{"compound": "the reaction SiN(C(CH3)(NCH3))(CH3)* → Me-amd* + Si* on Ni/Si-terminated NiSi(010) (axes b < a < c)", "system": "Me-amd: N,N'-dimethylacetamidinate", "method": "rev-vdW-DF2", "remark": "this method missed its lab check", "transition-state energy relative to the adsorbed reactant [eV]": 0.43}
{"compound": "(10-10) surface of AlN with one NH2 group bound to each outermost aluminum atom and one hydrogen atom to each outermost nitrogen atom", "system": "N atom (in C2H8AlN2; bonded to 2 H and N; accepting an H bond from N) of the adsorbed product of the step N-AlEt2* + N2H4 → N-AlEt(NHNH2)* + C2H6 (earlier: AlEt3 monomer binds at N-H and loses Et as C2H6), surface coverage 1.08 nm⁻²", "method": "r2SCAN on r2SCAN+rVV10 geometries", "remark": "the product may have lower forms", "net Bader charge of the nitrogen atom in the ground state [e]": -0.80, "final-state Bader charge of N, including the core-hole charge [e]": -0.92, "gain in QTAIM electron population of the adsorbate due to the core hole (exaggerates the charge transfer)": 0.14}